When La_Sc in NaCl-type ScSe (1 in 16) is calculated with r²SCAN, the mean density of states in a window of roughly ±0.4 eV centred on E_F is 0.641 states/eV per atom.

When the (001) monoclinic LiMnF₄ surface (P2₁/c, no. 14) (13.1 Å film) is calculated with r²SCAN, the specific surface energy is 0.4 J/m².

We ran r²SCAN on the (001) orthorhombic Ti₂MoGe₂Si₄ surface (C222, no. 21) (13.1 Å film) and found that its ⟨d_NN⟩ is 2.552 Å, its vertical distance between the film's topmost and bottommost nuclei is 11.04 Å and its minimum distance between any two atoms is 2.499 Å.

When the (0001) rhombohedral Pd₃Te₂ surface (R32, no. 155) (5.3 Å film) is calculated with PBEsol+DMFT, the calculated bandgap is 0.0 eV.

We ran HSE06+D3(BJ) on Y_La in rhombohedral La₂SnI₂ (R3̄m, no. 166) (1 in 14) and found that its ΔE_sub is 0.2 eV.

When a neutral Ge vacancy (8-fold site) in Zr5Ge4 (P63/mcm) (36-atom cell) is calculated with r²SCAN, the average outward displacement of the defect's nearest neighbors is -0.043 Å and the largest displacement magnitude among host-lattice atoms is 0.053 Å.

When monoclinic Ta₄Se₅S₃ (Cm, no. 8) is calculated with r2SCAN+D3(BJ), the atomic volume is 22 Å³/atom.

We ran SOGGA on orthorhombic Eu₂SeS₃ (Imm2, no. 44) (remark: doubtful: it includes the strain energy of another functional's geometry) and found that its energy of mixing ΔE_mix (reference states: EuSe₂ and EuS₂, both in space group Immm) is -10.14 meV atom⁻¹.